When Heusler Rh2MnSn (Fm-3m) is calculated with PBE+D3 (remark: in its own antiferromagnetic order), the magnetic moment per atom is 0.00 μB per atom. In experiments on it, the saturation moment per atom is 0.775 μB (Heusler, 5 K).
When A15 V3Sn is calculated with AM05, the spin moment at the V site is 0.00 μ_B.